Task: estimate the GGA-PBEsol result for Cd on Au's site in Au (space group Fm-3m) (remark: this method missed its lab check).
Answer: ΔE^f (hydrostatic, ΔV/V_0 = -1.5%) 30 meV, ΔE^f (hydrostatic, ΔV/V_0 = +1.5%) -30 meV, ΔE_f at -2% biaxial strain in the (111) plane 17 meV, ΔE_f at +2% biaxial strain in the (111) plane -32 meV, change in defect formation energy at -1% strain under uniaxial stress along [100] -1 meV and change in defect formation energy at +1% strain under uniaxial stress along [100] -3 meV

Q: What does HSE06 give for a substitutional In impurity in diamond (C) (most favourable atomic arrangement for each defect charge)?
A: The ΔE^f (q = 0, hydrostatic, ΔV/V_0 = -1.5%) is 710 meV, the ΔE^f (q = 0, hydrostatic, ΔV/V_0 = +1.5%) is -694 meV, the formation energy relative to the unstrained crystal at -2% biaxial strain in the (001) plane, most stable orientation, defect charge 0 is 1594 meV, the formation energy relative to the unstrained crystal at +2% biaxial strain in the (001) plane, most stable orientation, defect charge 0 is -1709 meV, the change in defect formation energy at -1% strain under uniaxial stress along [110] for charge state 0, most favorable orientation is 349 meV and the change in defect formation energy at +1% strain under uniaxial stress along [110] for charge state 0, most favorable orientation is -445 meV.

Task: estimate the HSE06 result for Li on Zn's site next to Li on Zn's site in InGaZnO4 (space group P2/m) (with its cations ordered, in its lowest form at each charge) (remark: the pair may not be bound; not checked against measurements).
Answer: hydrostatic strain-induced shift in formation energy for charge state q = -2 at ΔV/V = -1.5%, with E_F at the valence band maximum -111 meV, hydrostatic strain-induced shift in formation energy for charge state q = -2 at ΔV/V = +1.5%, with E_F at the valence band maximum 84 meV, strain-induced shift in formation energy under -2% in-plane biaxial strain on (001), q = -2, E_F = E_VBM 181 meV, strain-induced shift in formation energy under +2% in-plane biaxial strain on (001), q = -2, E_F = E_VBM -252 meV, strain-induced shift in formation energy for charge state q = -2 with E_F at the valence band maximum, uniaxial stress along [100], ε = -1% 22 meV and strain-induced shift in formation energy for charge state q = -2 with E_F at the valence band maximum, uniaxial stress along [100], ε = +1% -28 meV

Task: estimate the HSE06 result for Zn at an interstitial site in diamond cubic Si (most favourable atomic arrangement for each defect charge).
Answer: ΔE^f (q = 0, hydrostatic, ΔV/V_0 = -1.5%) 95 meV, ΔE^f (q = 0, hydrostatic, ΔV/V_0 = +1.5%) -94 meV, change in defect formation energy at -2% biaxial strain in the (001) plane for charge state 0 120 meV, change in defect formation energy at +2% biaxial strain in the (001) plane for charge state 0 -202 meV, strain-induced shift in formation energy for charge state q = 0, uniaxial stress along [110], ε = -1% 30 meV and strain-induced shift in formation energy for charge state q = 0, uniaxial stress along [110], ε = +1% -45 meV

Q: What does HSE06 give for the N–N complex (N_O–N_O) in anatase TiO2 (most favourable atomic arrangement for each defect charge) (remark: the pair may not be bound; not checked against measurements)?
A: The hydrostatic strain-induced shift in formation energy for charge state q = -2 at ΔV/V = -1.5%, with E_F at the valence band maximum is 74 meV, the strain-induced shift in formation energy under -2% in-plane biaxial strain on (001), q = -2, E_F = E_VBM is 375 meV and the change in defect formation energy at -1% strain under uniaxial stress along [100] for charge state -2, most favorable orientation, Fermi level at the VBM is 81 meV.

Q: What does HSE06 give for the N–F complex (N_C–F_i) in 4H-SiC (most favourable atomic arrangement for each defect charge) (remark: the pair may not be bound; not checked against measurements)?
A: The hydrostatic strain-induced shift in formation energy for charge state q = +2 at ΔV/V = -1.5%, with E_F at the valence band maximum is 156 meV, the hydrostatic strain-induced shift in formation energy for charge state q = +2 at ΔV/V = +1.5%, with E_F at the valence band maximum is -151 meV, the strain-induced shift in formation energy under -2% in-plane biaxial strain on (001), q = +2, E_F = E_VBM is 189 meV, the strain-induced shift in formation energy under +2% in-plane biaxial strain on (001), q = +2, E_F = E_VBM is 141 meV, the change in defect formation energy at -1% strain under uniaxial stress along [100] for charge state +2, most favorable orientation, Fermi level at the VBM is 138 meV and the change in defect formation energy at +1% strain under uniaxial stress along [100] for charge state +2, most favorable orientation, Fermi level at the VBM is 62 meV.

Q: What does HSE06 give for the B–Cu complex (B_Si–Cu_i) in alpha-quartz SiO2 (most favourable atomic arrangement for each defect charge) (remark: the supercell may bias an open shell's anisotropy; not checked against measurements)?
A: The hydrostatic strain-induced shift in formation energy for charge state q = +1 at ΔV/V = -1.5%, with E_F at the valence band maximum is -34 meV, the hydrostatic strain-induced shift in formation energy for charge state q = +1 at ΔV/V = +1.5%, with E_F at the valence band maximum is 39 meV, the strain-induced shift in formation energy under -2% in-plane biaxial strain on (001), q = +1, E_F = E_VBM is -29 meV, the strain-induced shift in formation energy under +2% in-plane biaxial strain on (001), q = +1, E_F = E_VBM is 64 meV, the change in defect formation energy at -1% strain under uniaxial stress along [100] for charge state +1, most favorable orientation, Fermi level at the VBM is -24 meV and the change in defect formation energy at +1% strain under uniaxial stress along [100] for charge state +1, most favorable orientation, Fermi level at the VBM is 0 meV.

Q: What does GGA-PBEsol give for Cd substituting for Mo in alpha-MoSi2 (remark: not checked against measurements)?
A: The ΔE^f (hydrostatic, ΔV/V_0 = -1.5%) is 184 meV, the ΔE^f (hydrostatic, ΔV/V_0 = +1.5%) is -185 meV, the ΔE_f at -2% biaxial strain in the (001) plane is 466 meV, the ΔE_f at +2% biaxial strain in the (001) plane is -544 meV, the change in defect formation energy at -1% strain under uniaxial stress along [100] is 84 meV and the change in defect formation energy at +1% strain under uniaxial stress along [100] is -103 meV.

Task: estimate the HSE06 result for Tc substituting for Si in β-Si3N4 (most favourable atomic arrangement for each defect charge) (remark: not checked against measurements).
Answer: hydrostatic strain-induced shift in formation energy for charge state q = -1 at ΔV/V = -1.5%, with E_F at the valence band maximum 199 meV, hydrostatic strain-induced shift in formation energy for charge state q = -1 at ΔV/V = +1.5%, with E_F at the valence band maximum -201 meV, strain-induced shift in formation energy under -2% in-plane biaxial strain on (001), q = -1, E_F = E_VBM 262 meV, strain-induced shift in formation energy under +2% in-plane biaxial strain on (001), q = -1, E_F = E_VBM -331 meV, change in defect formation energy at -1% strain under uniaxial stress along [100] for charge state -1, most favorable orientation, Fermi level at the VBM -4 meV and change in defect formation energy at +1% strain under uniaxial stress along [100] for charge state -1, most favorable orientation, Fermi level at the VBM -122 meV

Task: estimate the HSE06 result for F on O's site next to interstitial H in beta-Ga2O3 (space group C2/m) (in its lowest form at each charge) (remark: not checked against measurements).
Answer: ΔE^f (q = 0, hydrostatic, ΔV/V_0 = -1.5%) 121 meV, ΔE^f (q = 0, hydrostatic, ΔV/V_0 = +1.5%) -118 meV, change in defect formation energy at -2% biaxial strain in the (001) plane for charge state 0 86 meV, change in defect formation energy at +2% biaxial strain in the (001) plane for charge state 0 -76 meV, strain-induced shift in formation energy for charge state q = 0, uniaxial stress along [100], ε = -1% 30 meV and strain-induced shift in formation energy for charge state q = 0, uniaxial stress along [100], ε = +1% -26 meV

Q: What does HSE06 give for the Li–F complex (Li_Ga–F_i) in wurtzite GaN (most favourable atomic arrangement for each defect charge) (remark: the pair may not be bound; not checked against measurements)?
A: The hydrostatic strain-induced shift in formation energy for charge state q = -3 at ΔV/V = -1.5%, with E_F at the valence band maximum is 226 meV, the hydrostatic strain-induced shift in formation energy for charge state q = -3 at ΔV/V = +1.5%, with E_F at the valence band maximum is -230 meV, the strain-induced shift in formation energy under -2% in-plane biaxial strain on (001), q = -3, E_F = E_VBM is 218 meV, the strain-induced shift in formation energy under +2% in-plane biaxial strain on (001), q = -3, E_F = E_VBM is -739 meV, the change in defect formation energy at -1% strain under uniaxial stress along [100] for charge state -3, most favorable orientation, Fermi level at the VBM is -73 meV and the change in defect formation energy at +1% strain under uniaxial stress along [100] for charge state -3, most favorable orientation, Fermi level at the VBM is -168 meV.

Q: What does HSE06 give for Y substituting for In in bixbyite In2O3 (most favourable atomic arrangement for each defect charge) (remark: the supercell may bias an open shell's anisotropy; not checked against measurements)?
A: The hydrostatic strain-induced shift in formation energy for charge state q = +1 at ΔV/V = -1.5%, with E_F at the valence band maximum is 98 meV, the hydrostatic strain-induced shift in formation energy for charge state q = +1 at ΔV/V = +1.5%, with E_F at the valence band maximum is -94 meV, the formation energy shift for q = +1 at E_F = E_V under -2% in-plane biaxial strain on (001), energetically preferred orientation is 30 meV, the formation energy shift for q = +1 at E_F = E_V under +2% in-plane biaxial strain on (001), energetically preferred orientation is -179 meV, the change in defect formation energy at -1% strain under uniaxial stress along [110] for charge state +1, most favorable orientation, Fermi level at the VBM is -31 meV and the change in defect formation energy at +1% strain under uniaxial stress along [110] for charge state +1, most favorable orientation, Fermi level at the VBM is -34 meV.

Q: What does GGA-PBEsol give for Ti substituting for Cu in θ-CuAl2 (remark: not checked against measurements)?
A: The ΔE^f (hydrostatic, ΔV/V_0 = -1.5%) is 110 meV, the ΔE^f (hydrostatic, ΔV/V_0 = +1.5%) is -106 meV, the ΔE_f at -2% biaxial strain in the (001) plane is 225 meV, the ΔE_f at +2% biaxial strain in the (001) plane is -182 meV, the change in defect formation energy at -1% strain under uniaxial stress along [100] is 31 meV and the change in defect formation energy at +1% strain under uniaxial stress along [100] is -31 meV.

Task: estimate the HSE06 result for the W–O complex (W_Hf–O_i) in monoclinic HfO2 (space group P21/c) (most favourable atomic arrangement for each defect charge) (remark: the supercell may bias an open shell's anisotropy; not checked against measurements).
Answer: hydrostatic strain-induced shift in formation energy for charge state q = -1 at ΔV/V = -1.5%, with E_F at the valence band maximum -58 meV, hydrostatic strain-induced shift in formation energy for charge state q = -1 at ΔV/V = +1.5%, with E_F at the valence band maximum 87 meV, strain-induced shift in formation energy under -2% in-plane biaxial strain on (001), q = -1, E_F = E_VBM -201 meV, strain-induced shift in formation energy under +2% in-plane biaxial strain on (001), q = -1, E_F = E_VBM 246 meV, strain-induced shift in formation energy for charge state q = -1 with E_F at the valence band maximum, uniaxial stress along [100], ε = -1% -64 meV and strain-induced shift in formation energy for charge state q = -1 with E_F at the valence band maximum, uniaxial stress along [100], ε = +1% 74 meV

Q: What does HSE06 give for the N–vacancy complex (N_O–V_La) in hexagonal La2O3 (space group P-3m1) (most favourable atomic arrangement for each defect charge) (remark: the supercell may bias an open shell's anisotropy; not checked against measurements)?
A: The hydrostatic strain-induced shift in formation energy for charge state q = +1 at ΔV/V = -1.5%, with E_F at the valence band maximum is 38 meV, the hydrostatic strain-induced shift in formation energy for charge state q = +1 at ΔV/V = +1.5%, with E_F at the valence band maximum is -69 meV, the strain-induced shift in formation energy under -2% in-plane biaxial strain on (001), q = +1, E_F = E_VBM is -210 meV, the strain-induced shift in formation energy under +2% in-plane biaxial strain on (001), q = +1, E_F = E_VBM is 44 meV, the change in defect formation energy at -1% strain under uniaxial stress along [100] for charge state +1, most favorable orientation, Fermi level at the VBM is 12 meV and the change in defect formation energy at +1% strain under uniaxial stress along [100] for charge state +1, most favorable orientation, Fermi level at the VBM is 8 meV.

Task: estimate the HSE06 result for Hf substituting for Sn in rutile SnO2 (space group P42/mnm) (most favourable atomic arrangement for each defect charge) (remark: not checked against measurements).
Answer: ΔE^f (q = 0, hydrostatic, ΔV/V_0 = -1.5%) 40 meV, ΔE^f (q = 0, hydrostatic, ΔV/V_0 = +1.5%) -36 meV, change in defect formation energy at -2% biaxial strain in the (001) plane for charge state 0 65 meV, change in defect formation energy at +2% biaxial strain in the (001) plane for charge state 0 -42 meV, strain-induced shift in formation energy for charge state q = 0, uniaxial stress along [100], ε = -1% 6 meV and strain-induced shift in formation energy for charge state q = 0, uniaxial stress along [100], ε = +1% -5 meV

Q: What does HSE06 give for interstitial H next to interstitial H in wurtzite BeO (space group P63mc) (in its lowest form at each charge) (remark: the pair may not be bound; not checked against measurements)?
A: The hydrostatic strain-induced shift in formation energy for charge state q = -2 at ΔV/V = -1.5%, with E_F at the valence band maximum is 294 meV, the hydrostatic strain-induced shift in formation energy for charge state q = -2 at ΔV/V = +1.5%, with E_F at the valence band maximum is -290 meV, the strain-induced shift in formation energy under -2% in-plane biaxial strain on (001), q = -2, E_F = E_VBM is 527 meV, the strain-induced shift in formation energy under +2% in-plane biaxial strain on (001), q = -2, E_F = E_VBM is -791 meV, the change in defect formation energy at -1% strain under uniaxial stress along [100] for charge state -2, most favorable orientation, Fermi level at the VBM is 113 meV and the change in defect formation energy at +1% strain under uniaxial stress along [100] for charge state -2, most favorable orientation, Fermi level at the VBM is -148 meV.

Task: estimate the GGA-PBEsol result for Mn substituting for Ni in B2 NiAl (remark: not checked against measurements).
Answer: ΔE^f (hydrostatic, ΔV/V_0 = -1.5%) 9 meV, ΔE^f (hydrostatic, ΔV/V_0 = +1.5%) -9 meV, ΔE_f at -2% biaxial strain in the (001) plane -9 meV, ΔE_f at +2% biaxial strain in the (001) plane -37 meV, change in defect formation energy at -1% strain under uniaxial stress along [100] -1 meV and change in defect formation energy at +1% strain under uniaxial stress along [100] -3 meV

Task: estimate the HSE06 result for Cu substituting for Y in cubic Y2O3 (space group Ia-3) (most favourable atomic arrangement for each defect charge) (remark: not checked against measurements).
Answer: hydrostatic strain-induced shift in formation energy for charge state q = -2 at ΔV/V = -1.5%, with E_F at the valence band maximum 74 meV, hydrostatic strain-induced shift in formation energy for charge state q = -2 at ΔV/V = +1.5%, with E_F at the valence band maximum -86 meV, formation energy shift for q = -2 at E_F = E_V under -2% in-plane biaxial strain on (001), energetically preferred orientation -28 meV, formation energy shift for q = -2 at E_F = E_V under +2% in-plane biaxial strain on (001), energetically preferred orientation -302 meV, change in defect formation energy at -1% strain under uniaxial stress along [110] for charge state -2, most favorable orientation, Fermi level at the VBM -23 meV and change in defect formation energy at +1% strain under uniaxial stress along [110] for charge state -2, most favorable orientation, Fermi level at the VBM -62 meV

Q: What does HSE06 give for O at an interstitial site in zinc-blende GaAs (space group F-43m) (most favourable atomic arrangement for each defect charge)?
A: The ΔE^f (q = 0, hydrostatic, ΔV/V_0 = -1.5%) is 92 meV, the ΔE^f (q = 0, hydrostatic, ΔV/V_0 = +1.5%) is -90 meV, the formation energy relative to the unstrained crystal at -2% biaxial strain in the (001) plane, most stable orientation, defect charge 0 is 130 meV and the change in defect formation energy at -1% strain under uniaxial stress along [110] for charge state 0, most favorable orientation is -3 meV.

Q: What does HSE06 give for Li on Mg's site in MgO (space group Fm-3m) (in its lowest form at each charge) (remark: not checked against measurements)?
A: The hydrostatic strain-induced shift in formation energy for charge state q = -1 at ΔV/V = -1.5%, with E_F at the valence band maximum is 3 meV, the hydrostatic strain-induced shift in formation energy for charge state q = -1 at ΔV/V = +1.5%, with E_F at the valence band maximum is -6 meV, the formation energy shift for q = -1 at E_F = E_V under -2% in-plane biaxial strain on (001), energetically preferred orientation is -65 meV, the formation energy shift for q = -1 at E_F = E_V under +2% in-plane biaxial strain on (001), energetically preferred orientation is -57 meV, the change in defect formation energy at -1% strain under uniaxial stress along [110] for charge state -1, most favorable orientation, Fermi level at the VBM is -33 meV and the change in defect formation energy at +1% strain under uniaxial stress along [110] for charge state -1, most favorable orientation, Fermi level at the VBM is -49 meV.

Task: estimate the HSE06 result for Mn substituting for Zn in wurtzite ZnO (most favourable atomic arrangement for each defect charge) (remark: not checked against measurements).
Answer: ΔE^f (q = 0, hydrostatic, ΔV/V_0 = -1.5%) 39 meV, ΔE^f (q = 0, hydrostatic, ΔV/V_0 = +1.5%) -38 meV, change in defect formation energy at -2% biaxial strain in the (001) plane for charge state 0 52 meV, change in defect formation energy at +2% biaxial strain in the (001) plane for charge state 0 -65 meV, change in defect formation energy at -1% strain under uniaxial stress along [100] for charge state 0, most favorable orientation 8 meV and change in defect formation energy at +1% strain under uniaxial stress along [100] for charge state 0, most favorable orientation -9 meV

Task: estimate the HSE06 result for the O–vacancy complex (O_N–V_N) in sinoite (Si2N2O) (most favourable atomic arrangement for each defect charge) (remark: not checked against measurements).
Answer: hydrostatic strain-induced shift in formation energy for charge state q = -2 at ΔV/V = -1.5%, with E_F at the valence band maximum 103 meV, hydrostatic strain-induced shift in formation energy for charge state q = -2 at ΔV/V = +1.5%, with E_F at the valence band maximum -89 meV, strain-induced shift in formation energy under -2% in-plane biaxial strain on (001), q = -2, E_F = E_VBM 275 meV, strain-induced shift in formation energy under +2% in-plane biaxial strain on (001), q = -2, E_F = E_VBM -204 meV, strain-induced shift in formation energy for charge state q = -2 with E_F at the valence band maximum, uniaxial stress along [100], ε = -1% 16 meV and strain-induced shift in formation energy for charge state q = -2 with E_F at the valence band maximum, uniaxial stress along [100], ε = +1% -34 meV

Task: estimate the HSE06 result for the O vacancy in hexagonal GeO2 (most favourable atomic arrangement for each defect charge) (remark: not checked against measurements).
Answer: ΔE^f (q = 0, hydrostatic, ΔV/V_0 = -1.5%) -36 meV, ΔE^f (q = 0, hydrostatic, ΔV/V_0 = +1.5%) 35 meV, change in defect formation energy at -2% biaxial strain in the (001) plane for charge state 0 -52 meV, change in defect formation energy at +2% biaxial strain in the (001) plane for charge state 0 49 meV, change in defect formation energy at -1% strain under uniaxial stress along [100] for charge state 0, most favorable orientation -20 meV and change in defect formation energy at +1% strain under uniaxial stress along [100] for charge state 0, most favorable orientation 2 meV

Q: What does HSE06 give for Hg substituting for Al in α-Al2O3 (space group R-3c) (most favourable atomic arrangement for each defect charge) (remark: the supercell may bias an open shell's anisotropy; not checked against measurements)?
A: The ΔE^f (q = 0, hydrostatic, ΔV/V_0 = -1.5%) is 311 meV, the ΔE^f (q = 0, hydrostatic, ΔV/V_0 = +1.5%) is -303 meV, the change in defect formation energy at -2% biaxial strain in the (001) plane for charge state 0 is 730 meV, the change in defect formation energy at +2% biaxial strain in the (001) plane for charge state 0 is -704 meV, the change in defect formation energy at -1% strain under uniaxial stress along [100] for charge state 0, most favorable orientation is 97 meV and the change in defect formation energy at +1% strain under uniaxial stress along [100] for charge state 0, most favorable orientation is -157 meV.

Task: estimate the GGA-PBEsol result for Cu substituting for Ni in MnP-type NiSi (space group Pnma) (remark: not checked against measurements).
Answer: ΔE^f (hydrostatic, ΔV/V_0 = -1.5%) 37 meV, ΔE^f (hydrostatic, ΔV/V_0 = +1.5%) -37 meV, ΔE_f at -2% biaxial strain in the (001) plane 93 meV, ΔE_f at +2% biaxial strain in the (001) plane -83 meV, change in defect formation energy at -1% strain under uniaxial stress along [100] 3 meV and change in defect formation energy at +1% strain under uniaxial stress along [100] -5 meV

Q: What does GGA-PBEsol give for Au on Ti's site in α-Ti (space group P63/mmc) (remark: this method missed its lab check)?
A: The ΔE^f (hydrostatic, ΔV/V_0 = -1.5%) is -14 meV, the ΔE^f (hydrostatic, ΔV/V_0 = +1.5%) is 15 meV, the ΔE_f at -2% biaxial strain in the (001) plane is -62 meV, the ΔE_f at +2% biaxial strain in the (001) plane is 67 meV, the change in defect formation energy at -1% strain under uniaxial stress along [100] is -11 meV and the change in defect formation energy at +1% strain under uniaxial stress along [100] is 9 meV.

Task: estimate the HSE06 result for F substituting for O in HfSiO4 (space group I41/amd) (most favourable atomic arrangement for each defect charge) (remark: not checked against measurements).
Answer: hydrostatic strain-induced shift in formation energy for charge state q = +1 at ΔV/V = -1.5%, with E_F at the valence band maximum 26 meV, hydrostatic strain-induced shift in formation energy for charge state q = +1 at ΔV/V = +1.5%, with E_F at the valence band maximum -26 meV, strain-induced shift in formation energy under -2% in-plane biaxial strain on (001), q = +1, E_F = E_VBM 34 meV, strain-induced shift in formation energy under +2% in-plane biaxial strain on (001), q = +1, E_F = E_VBM -32 meV, change in defect formation energy at -1% strain under uniaxial stress along [100] for charge state +1, most favorable orientation, Fermi level at the VBM -22 meV and change in defect formation energy at +1% strain under uniaxial stress along [100] for charge state +1, most favorable orientation, Fermi level at the VBM -40 meV

Task: estimate the HSE06 result for Mg on Ga's site next to interstitial H in zinc-blende GaP (space group F-43m) (in its lowest form at each charge) (remark: not checked against measurements).
Answer: ΔE^f (q = 0, hydrostatic, ΔV/V_0 = -1.5%) 127 meV, ΔE^f (q = 0, hydrostatic, ΔV/V_0 = +1.5%) -125 meV and change in defect formation energy at +1% strain under uniaxial stress along [110] for charge state 0, most favorable orientation -50 meV

Task: estimate the HSE06 result for a vacancy of La in rhombohedral LaAlO3 (space group R-3c) (in its lowest form at each charge) (remark: rough, as the host's stress is far from linear; the supercell may bias an open shell's anisotropy; not checked against measurements).
Answer: hydrostatic strain-induced shift in formation energy for charge state q = -1 at ΔV/V = -1.5%, with E_F at the valence band maximum -2 meV, hydrostatic strain-induced shift in formation energy for charge state q = -1 at ΔV/V = +1.5%, with E_F at the valence band maximum -6 meV, strain-induced shift in formation energy under +2% in-plane biaxial strain on (001), q = -1, E_F = E_VBM -107 meV, change in defect formation energy at -1% strain under uniaxial stress along [100] for charge state -1, most favorable orientation, Fermi level at the VBM -101 meV and change in defect formation energy at +1% strain under uniaxial stress along [100] for charge state -1, most favorable orientation, Fermi level at the VBM -24 meV

Task: estimate the HSE06 result for As on B's site in cubic BAs (space group F-43m) (in its lowest form at each charge) (remark: not checked against measurements).
Answer: hydrostatic strain-induced shift in formation energy for charge state q = +2 at ΔV/V = -1.5%, with E_F at the valence band maximum 236 meV, hydrostatic strain-induced shift in formation energy for charge state q = +2 at ΔV/V = +1.5%, with E_F at the valence band maximum -229 meV, strain-induced shift in formation energy under -2% in-plane biaxial strain on (001), q = +2, E_F = E_VBM 700 meV, strain-induced shift in formation energy under +2% in-plane biaxial strain on (001), q = +2, E_F = E_VBM -78 meV, strain-induced shift in formation energy for charge state q = +2 with E_F at the valence band maximum, uniaxial stress along [110], ε = -1% 257 meV and strain-induced shift in formation energy for charge state q = +2 with E_F at the valence band maximum, uniaxial stress along [110], ε = +1% -20 meV